First-principles data

According to GGA-PBEsol, the (001) surface plane of LaPd₄Sn₆ in I-42m, tetragonal (15.0 Å thick layer) has a WF of 4.32 eV.
At the GGA-PBEsol level, Cu-site Zn (next to 1 Co, 1 Cu and 6 Sn) in Au₂CoCu₃Sn₆ in P3m1, trigonal (1-in-9 replacement) shows a substitutional energy of 0.01 eV.
At the optPBE-vdW level, AuIr₂Zn₃ in P4/mmm, tetragonal shows a calculated bandgap of 0.00 eV.
At the HSE06 hybrid DFT level, the (11-20) surface plane of GaTiZn in P-6m2, hexagonal (4.2 Å thick layer) shows a calculated bandgap of 0.00 eV.
According to GGA-PBEsol, TaNbO5 in Pmc21 has an ε∞ (isotropic average) of 4.240 and a mean long-wavelength refractive index of 2.059.
At the DFT-LDA level, the (010) surface plane of Au₃CaSn₃ in P2₁/m, monoclinic (4.7 Å thick layer) (remark: doubtful) shows a WF of 3.42 eV.
At the GGA-PBEsol level, AgInSn in P2/m, monoclinic shows a G_Hill of 16.43 GPa, a polycrystalline Young's modulus (Hill) of 45.28 GPa, a VRH Poisson's ratio of 0.378, a longitudinal sound speed in the polycrystalline material of 3.156 km s⁻¹, an aggregate shear-wave velocity VS of 1.397 km s⁻¹ and an elastic-constant Debye temperature TD of 166.4 K.
At the r²SCAN+SOC level, a neutral Pt vacancy (site 3 of 4) in BiHf₂Pt₉ in P4/mmm, tetragonal (simulation box of 24 atoms) shows an average DOS within approximately ±0.4 eV of the Fermi level of 0.399 states/eV per atom.
According to r2SCAN meta-GGA, RbLiZnTeS in C2221 (remark: doubtful) has a direction-averaged hole mass mh (harmonic mean) of 0.792 mₑ.
At the r2SCAN meta-GGA level, Co-site Au (next to 9 Co, 1 Fe and 2 Ni) in Co₇FeNi₂ in P-1, triclinic (1-in-21 replacement) shows a unit-cell parameter a of 4.308 Å, a lattice parameter b of 4.348 Å, a lattice parameter c of 6.581 Å, an average distance from the dopant site to its 12 nearest neighbors of 2.577 Å and a volume change per atom of 2.309 %.
At the optB88-vdW level, the (110) surface plane of Sb₂SiZn in I-42d, tetragonal (10.7 Å thick layer) shows an ionization potential of 4.76 eV.
According to GGA-PBEsol, LaNi2Ga in R-3m has an average DOS within approximately ±0.2 eV of the Fermi level of 0.723 states/eV per atom, an average Fermi velocity of 3.819 10⁵ m/s, a G_Hill of 34.50 GPa, a polycrystalline Young's modulus (Hill) of 92.11 GPa, an elastic constant C11 of 173.2 GPa and an elastic constant C12 of 69.98 GPa.
According to HSE06 hybrid DFT, Cs₂LaLuS₄ in P-3m1, trigonal has a calculated widest band gap in the vicinity of the Fermi level of 3.173 eV and a calculated electronic gap between occupied and empty levels of 3.173 eV.
According to r2SCAN meta-GGA, Sc-site In (site 1 of 2) in S₂Sc₃Si in C2/m, monoclinic (1-in-15 replacement) has an average DOS within approximately ±0.4 eV of the Fermi level of 0.341 states/eV per atom.
At the GGA-PBEsol level, a neutral Mn vacancy (next to 1 Cr and 6 Te) in Mn2TiCrTe6 in R3 (30-atom cell) shows an average DOS within approximately ±0.4 eV of the Fermi level of 0.653 states/eV per atom, a spin polarization P close to the Fermi level of 6.53 %, a total magnetization of the cell of 10 Bohr magnetons and a maximum atom-resolved spin moment of 3.420 Bohr magnetons.
At the r²SCAN+D3(BJ) level, Hf₂PtS₂Se₃Te in Cm, monoclinic shows a formation energy of -1.11 eV per atom.